Crystal & Symmetry & Method & Energy of formation [eV/atom] \\
\hline
MgRh2CoC & P4/mmm, #123 & GGA-PBEsol & -0.22 \\